Computed values

Task: estimate the r²SCAN+rVV10 result for LiBa<sub>4</sub>B<sub>3</sub>N<sub>6</sub> in #229.
Answer: shear modulus 31 GPa and modulus of elasticity 80 GPa

Task: estimate the DFT-r2SCAN result for NiGaSi in #216.
Answer: shear modulus 54 GPa and modulus of elasticity 144 GPa

Q: What does DFT-r2SCAN give for TiMoSb in #139?
A: The shear modulus is 50 GPa and the modulus of elasticity is 129 GPa.

Task: estimate the DFT-r2SCAN result for ilmenite-type sodium metaniobate.
Answer: shear modulus 44 GPa and modulus of elasticity 112 GPa